{"compound": "YCuAu2", "space_group": "No. 123", "method": "TM", "cell volume per atom [Å3/atom]": 19}
{"compound": "Ba6ZrO8", "space_group": "No. 225", "method": "PBEsol", "cell volume per atom [Å3/atom]": 20}
{"compound": "NiC2N2SeS", "space_group": "Cm", "method": "rVV10", "remark": "without LO-TO splitting", "maximum zone-center phonon frequency (no LO-TO splitting) [cm^-1]": 2107}
{"compound": "Nb2Pt", "space_group": "No. 140", "method": "r²SCAN", "D(E) averaged from about 0.2 eV below to about 0.2 eV above EF [states/eV per atom]": 0.861}
{"compound": "CdZn3Te4", "space_group": "No. 215", "method": "r²SCAN", "volumetric mass density [g/cm3]": 5.636, "mean distance to the closest neighbouring atom [Å]": 2.680, "a-axis lattice constant [Å]": 6.226, "average of the 4 shortest interatomic distances from the Cd site [Å]": 2.800}
{"compound": "Zn2SnSiAs3P", "space_group": "P1", "method": "r²SCAN", "harmonic average of the effective mass of holes over crystal directions [mₑ]": 0.175, "highest Γ-point phonon frequency of the simulation cell [cm^-1]": 433.6, "energy of mixing ΔE_mix (reference states: Zn2SnSiAs4 and Zn2SnSiP4, both in space group I-4) [meV/atom]": 2.921}
{"compound": "K4Na2PSb", "space_group": "P-6m2", "method": "HSE06", "cell volume per atom [Å3/atom]": 34}
{"compound": "Cd3HgTl4Cl4", "space_group": "I-42m", "system": "+1.2% biaxial strain in the (001) plane", "method": "PBEsol", "remark": "doubtful", "D(E) averaged from about 0.4 eV below to about 0.4 eV above EF [states/eV per atom]": 0.092}
{"compound": "CdV4GaC2", "space_group": "P-6m2", "method": "PBEsol", "bulk modulus B [GPa]": 174}
{"compound": "Mg2Zn3CdO6", "space_group": "No. 1", "method": "r²SCAN", "volumetric mass density [g/cm3]": 5.035, "mean distance to the closest neighbouring atom [Å]": 1.981, "a-axis lattice constant [Å]": 5.673, "lattice parameter b [Å]": 5.679, "c-axis lattice parameter [Å]": 5.682, "mean interatomic distance between zinc and its 4 nearest neighbouring atoms [Å]": 1.984}
{"compound": "TiSiC2", "space_group": "R3m", "method": "PET-OMAD-S (machine-learned potential)", "cell volume per atom [Å3/atom]": 12}
{"compound": "WMoS3Se", "space_group": "No. 156", "system": "uniaxially strained by +1.2% along [0001]", "method": "PBEsol+DMFT", "theoretical band gap [eV]": 0.7}
{"compound": "Rb2CuF5", "space_group": "No. 123", "method": "SevenNet-l3i5 (machine-learned potential)", "remark": "not the ground state", "bulk modulus B [GPa]": 21}
{"compound": "YScGe2O7", "space_group": "No. 5", "method": "HSE06", "remark": "without LO-TO splitting", "maximum zone-center phonon frequency (no LO-TO splitting) [cm^-1]": 937}
{"compound": "YPd2Al3", "space_group": "P6/mmm", "method": "BLYP", "cell volume per atom [Å3/atom]": 19}
{"compound": "Ca3SeC3", "space_group": "No. 65", "method": "r²SCAN", "cell volume per atom [Å3/atom]": 21}
{"compound": "Y2ZrN3", "space_group": "No. 139", "method": "SCAN", "D(E) averaged from about 0.2 eV below to about 0.2 eV above EF [states/eV per atom]": 0.180}
{"compound": "Ba2AlNbO6 (barium aluminum niobate)", "space_group": "No. 123", "method": "MACE-MPA-0 (machine-learned potential)", "remark": "without LO-TO splitting", "maximum zone-center phonon frequency (no LO-TO splitting) [cm^-1]": 631}
{"compound": "Sc4GaN5", "space_group": "No. 71", "method": "r²SCAN", "remark": "without LO-TO splitting", "maximum zone-center phonon frequency (no LO-TO splitting) [cm^-1]": 677}
{"compound": "Ta2CuAl5", "space_group": "No. 123", "method": "HSE06", "remark": "doubtful: it includes the strain energy of another functional's geometry", "formation energy per atom [eV/atom]": -0.2}
{"compound": "Li2CdSiSe4", "space_group": "No. 121", "method": "LMBJ", "harmonic average of the effective mass of holes over crystal directions [mₑ]": 1.520}
{"compound": "TiIr", "space_group": "No. 65", "method": "LDA", "D(E) averaged from about 0.4 eV below to about 0.4 eV above EF [states/eV per atom]": 0.796}
{"compound": "alpha-GeTe", "space_group": "R3m", "system": "at 2 GPa", "method": "r²SCAN", "theoretical minimum vertical band gap [eV]": 0.623}
{"compound": "CTiV", "space_group": "No. 156", "system": "(3,3) superlattice", "method": "PBEsol", "D(E) averaged from about 0.4 eV below to about 0.4 eV above EF [states/eV per atom]": 0.824}
{"compound": "SrMgIn4Pd2", "space_group": "Immm", "method": "r²SCAN", "formation energy per atom [eV/atom]": -0.6}
{"compound": "Nb6MoRh", "space_group": "No. 65", "method": "r2SCAN+SOC", "cell volume per atom [Å3/atom]": 17}
{"compound": "Zr2TiS3H3Br3", "space_group": "No. 8", "method": "MACE-MPA-0+D3(BJ) (machine-learned potential)", "cell volume per atom [Å3/atom]": 18}
{"compound": "Mg2ZnN2", "space_group": "No. 139", "system": "at a pressure of 8 GPa", "method": "PET-OMat-S (machine-learned potential)", "cell volume per atom [Å3/atom]": 11}
{"compound": "GeSi7", "space_group": "No. 121", "system": "+3% (001) biaxial strain", "method": "PBEsol", "remark": "doubtful: the gap is so narrow that the bands may be crossed or inverted", "theoretical minimum vertical band gap [eV]": 0.240}
{"compound": "HfMoV4", "space_group": "No. 216", "method": "PET-OMat-S (machine-learned potential)", "formation energy per atom [eV/atom]": 0.0}
{"compound": "Sc3Au2Zn3", "space_group": "No. 189", "method": "PBEsol", "bulk modulus B [GPa]": 93}
{"compound": "SrSiAs2", "space_group": "No. 122", "method": "r²SCAN", "static dielectric constant ε0": 17}